DFT results

[r2SCAN meta-GGA] SrMg2Sn2 in I4/mmm, +2.4% uniaxial strain along [110] (remark: without LO-TO splitting): highest-frequency Γ mode without LO–TO splitting = 251 cm-1
[r2SCAN meta-GGA] InTlAl3Sb5 in Imm2, no. 44 (remark: without LO-TO splitting): highest-frequency Γ mode without LO–TO splitting = 322 cm-1
[r2SCAN meta-GGA] Mg4Pt3AuGa2 in C2, no. 5, ε_biax = +3% in the (001) plane (remark: without LO-TO splitting): highest-frequency Γ mode without LO–TO splitting = 278 cm-1
[SevenNet-l3i5 (machine-learned potential)] LuNbO4 (lutetium niobate) in P4/nbm, no. 125 (remark: without LO-TO splitting): highest-frequency Γ mode without LO–TO splitting = 746 cm-1
[SevenNet-l3i5 (machine-learned potential)] Pb2CuZnO4 in P4/mmm (remark: without LO-TO splitting): highest-frequency Γ mode without LO–TO splitting = 717 cm-1
[MACE-MPA-0 (machine-learned potential)] CuCoZnGa in F-43m (remark: without LO-TO splitting): highest-frequency Γ mode without LO–TO splitting = 193 cm-1
[r2SCAN meta-GGA] Sr2PtPd in Fm-3m (remark: without LO-TO splitting): highest-frequency Γ mode without LO–TO splitting = 142 cm-1
[SevenNet-0 (machine-learned potential)] HfZr2Rh6Ga3 in Immm, no. 71, under an applied pressure of 5 GPa (remark: without LO-TO splitting): highest-frequency Γ mode without LO–TO splitting = 197 cm-1
[PET-OMAD-S (machine-learned potential)] Ta2VB4 in Immm, no. 71 (remark: without LO-TO splitting): highest-frequency Γ mode without LO–TO splitting = 926 cm-1
[PET-OMat-S (machine-learned potential)] MgCd2Zn2S5 in Imm2, no. 44, ε_biax = -1% in the (001) plane (remark: without LO-TO splitting): highest-frequency Γ mode without LO–TO splitting = 380 cm-1
[HSEsol] HfV2C2 in R-3m, no. 166 (remark: without LO-TO splitting): highest-frequency Γ mode without LO–TO splitting = 669 cm-1
[PET-OMat-S (machine-learned potential)] CaNa2SiSTe3 in Cm, no. 8 (remark: without LO-TO splitting): highest-frequency Γ mode without LO–TO splitting = 479 cm-1
[HSE06 hybrid DFT] B4P2NSb in P-4m2, no. 115 (remark: without LO-TO splitting): highest-frequency Γ mode without LO–TO splitting = 869 cm-1
[HSE06 hybrid DFT] BeHg2Zn2Se5 in I-4m2, no. 119, -1.2% [100] uniaxial strain (remark: without LO-TO splitting): highest-frequency Γ mode without LO–TO splitting = 484 cm-1
[DFT (PBEsol)] Mg2Sc2Ir4B in I4/mmm, no. 139 (remark: without LO-TO splitting): highest-frequency Γ mode without LO–TO splitting = 680 cm-1
[r2SCAN meta-GGA] B4PAs2Sb in Pmm2, -0.5% biaxial strain in the (100) plane (remark: without LO-TO splitting): highest-frequency Γ mode without LO–TO splitting = 738 cm-1